Task: estimate the r2SCAN meta-GGA result for the (100) surface of KLiS (P4/nmm) (17.1 Å film).
Answer: E_vac − E_VBM 4.3 eV

Task: estimate the BEEF-vdW result for CuBSSe(010) surface (Cc) (slab thickness = 14.4 Å).
Answer: E_vac − E_VBM 5.4 eV

Task: estimate the HSE06+D3 result for a sheet of Pt2S3Se (P2/m) (2 layers).
Answer: E_vac − E_VBM 6.0 eV

Q: What does GGA-PBEsol give for GaAl₃PSb₃(112̄0) surface (R3m) (slab thickness = 8.5 Å)?
A: The E_vac − E_VBM is 5.0 eV.

Experimentally, TiO2 (anatase, I41/amd) has an ionisation energy of 7.3 eV (valence band maximum relative to vacuum).
Q: What does HSE06 hybrid DFT give for brookite titania(010) surface (Pbca) (slab thickness = 9.2 Å)?
A: The E_vac − E_VBM is 8.9 eV.

Task: estimate the HSE06 hybrid DFT result for β-CsBiS₂(001) surface (slab thickness = 10.8 Å).
Answer: E_vac − E_VBM 4.8 eV

Task: estimate the HSE06 hybrid DFT result for the (010) surface of InAl3AsSb3 (Cm) (6.5 Å film).
Answer: E_vac − E_VBM 5.3 eV

Q: What does SCAN+rVV10 give for the (110) surface of TiRhAs (F-43m) (8.2 Å film)?
A: The E_vac − E_VBM is 4.3 eV.

Task: estimate the r2SCAN+rVV10 result for Ag₂MnCr₂S₆(010) surface (C2/m) (slab thickness = 15.4 Å).
Answer: E_vac − E_VBM 5.5 eV

Q: What does r2SCAN meta-GGA give for the (10-11) surface of CaTiO3 (R-3) (8.7 Å film)?
A: The E_vac − E_VBM is 5.1 eV.

Task: estimate the r2SCAN+D3(BJ) result for a 2D form of ScSbSeTe₂ (C2/m) (thickness 1 layer).
Answer: E_vac − E_VBM 5.4 eV

Q: What does HSE06 hybrid DFT give for AgCdAlTe₃(010) surface (Cm) (slab thickness = 8.9 Å)?
A: The E_vac − E_VBM is 5.8 eV.

Task: estimate the N12 result for the (101) surface of BaAl2Te4 (P4/nbm) (10.5 Å film) (remark: doubtful: the cells may differ in a second way, such as a distortion that only some of them made, so their differences needn't come from the stated change).
Answer: E_vac − E_VBM 4.9 eV

Q: What does GGA-PBEsol give for Mg₃HfTi₂N₆(010) surface (C2/m) (slab thickness = 4.6 Å)?
A: The E_vac − E_VBM is 4.1 eV.

Task: estimate the HSE06+D3 result for a 2D form of H₃OBr (R3m) (number of layers: 2) (remark: doubtful).
Answer: E_vac − E_VBM 8.5 eV

Q: What does TASK give for the (010) surface of Cd2ZnSe3 (Imm2) (18.9 Å film)?
A: The E_vac − E_VBM is 5.9 eV.